clean Ge(001)-(2×1), neutral Te atom on Ge's site, 1.28 nm² cell / rev-vdW-DF2//r²SCAN+rVV10 (remark: r2SCAN+rVV10 missed its lab check; includes a rearrangement of the surface; may include the trapping of the dopant's carrier) / E(top layer) − E(layer 9) -2.79 eV
H-terminated Si(001)-(2×1) under +3.0% in-plane strain, neutral Pb atom on Si's site, 2.51 nm² cell / rev-vdW-DF2//r²SCAN+rVV10 (remark: r2SCAN+rVV10 missed its lab check) / E(top layer) − E(layer 9) -0.05 eV / segregation energy from layer 9 to layer 2, negative if favorable -0.29 eV / segregation energy from layer 9 to layer 3 (between dimer rows), negative if favorable -0.39 eV / ΔE(9→3) under a dimer row, negative when favorable 0.14 eV / ΔE(9→4) between dimer rows, negative when favorable -0.26 eV / segregation energy from the ninth to the fourth atomic layer (under a dimer row), negative if favourable 0.20 eV
H-covered diamond(001)-2×1, neutral As atom on C's site, 1.01 nm² cell / rev-vdW-DF2//r²SCAN+rVV10 (remark: r2SCAN+rVV10 missed its lab check; a carrier lies partly on the slab's underside; includes a rearrangement of the surface; its electronic state is in doubt; may include the trapping of the dopant's carrier) / E(top layer) − E(layer 9) -5.59 eV / segregation energy from layer 9 to layer 2, negative if favorable -4.22 eV / ΔE_seg(9→1), site H lost to the gas phase as ½ H₂, negative = favourable -7.78 eV
bromine-passivated silicon (001) surface with 2×1 periodicity, neutral Sb atom on Si's site, 2.36 nm² cell / RPBE//r²SCAN+rVV10 (remark: r2SCAN+rVV10 missed its lab check) / E(top layer) − E(layer 9) -0.15 eV / segregation energy from layer 9 to layer 2, negative if favorable -0.03 eV / segregation energy from layer 9 to layer 3 (between dimer rows), negative if favorable -0.04 eV / ΔE(9→3) under a dimer row, negative when favorable 0.07 eV / ΔE(9→4) between dimer rows, negative when favorable -0.09 eV / segregation energy from the ninth to the fourth atomic layer (under a dimer row), negative if favourable 0.09 eV
bromine-passivated silicon (001) surface with 2×1 periodicity, neutral N atom on Si's site, 2.36 nm² cell / HSE06-D3(BJ)//r²SCAN+rVV10 (remark: r2SCAN+rVV10 missed its lab check; includes a rearrangement of the surface; other bonds change too; the dopant has lost some of that site's bonds) / E(top layer) − E(layer 9) -0.68 eV